First-principles data

- Rb<sub>3</sub>Ac<sub>2</sub>Ta<sub>3</sub>O<sub>12</sub> in R3, #146: r²SCAN enthalpy of formation -3.0 eV/atom